Computed values

At the DFT (r2SCAN) level, Ti<sub>6</sub>GaN in #148 shows a formation enthalpy of -0.68 eV atom⁻¹.